Calculated properties

| compound | system | functional | remark | result |
|---|---|---|---|---|
| α-cristobalite SiO2(101) slab terminated by 4.9 single Si–OH groups per nm² of surface | etch step (*O)Si(OH)3 + H2O(g) → *OH + Si(OH)4(g) (H2O breaking the last Si-O back bond, with a neighbouring group of the surface as the proton's relay; once the site has reacted with 2 H2O), simulation box with 1.63 nm² in-plane area | rev-vdW-DF2//r2SCAN+rVV10 | r2SCAN+rVV10 missed its lab check on barriers | ΔE‡ relative to the adsorbed reactants 1.51 eV; transition-state energy minus the sum of the isolated reactant energies 0.80 eV; reverse activation energy relative to the adsorbed products 1.24 eV |
| Cl-passivated Si(100)-2×1 with each dimer atom bonded to one Cl | reaction SiH3Me → SiH2Me* + H* (opening one of the surface's Si-Si bonds; SiH3Me = methylsilane), 1.18 nm² of surface per supercell | HSE06-D3(BJ)//r2SCAN+rVV10 | r2SCAN+rVV10 missed its lab check on barriers; a higher saddle may lie on the way | transition-state energy relative to the adsorbed state 2.10 eV; transition-state level, with the zero of energy at the separated reactants 1.87 eV |